DFT results

[LDA on r²SCAN+rVV10 geometries] free-standing ZrO2 slab (parent phase: monoclinic P21/c, orientation: (-111), cation layers: 2), with 4 H2O taken up on each face per 44 Å² cell (remark: not checked against measurements): energy with respect to the bulk monoclinic (P21/c) phase and isolated H2O at 0 K = -551.8 meV per cation
[PBEsol on r²SCAN+rVV10 geometries] slab model of the orthorhombic Pbcn HfO2 (111) surface (free-standing, 5 cation layers), indexed on a 4.9 × 5.7 × 5.2 Å cell, with 2 H2O taken up on each face per 48 Å² cell (remark: not checked against measurements): energy with respect to the bulk monoclinic (P21/c) phase and isolated H2O at 0 K = 179.0 meV per cation, polymorph energy of the bulk from which the slab was cut, measured from the monoclinic (P21/c) bulk = 133.1 meV per cation
[one-shot HSE06 on r²SCAN+rVV10 orbitals and geometries] a free-standing (111) film of 5 cation layers cut from monoclinic (P21/c) Hf0.5Zr0.5O2, Hf and Zr in alternate planes, with 6 H2O taken up on each face per 49 Å² cell (remark: not checked against measurements): energy with respect to the bulk monoclinic (P21/c) phase and isolated H2O at 0 K = -133.3 meV per cation